rev-vdW-DF2 gives an ordered monolayer of the phosphonic acid C2H7O3P (R-PO(OH)2 → RPO3H* + H*, R = ethyl, H* on a surface anion) on bare w-ZnO(10-10) (Γ = 2.39 molecules nm⁻², 2/cell) (remark: protons moved, so the layer isn't quite the equation's product) an average number of bonds anchoring the adsorbate to the surface of 2 per molecule and an average length of the bonds between the molecule's oxygen and surface zinc of 1.94 Å.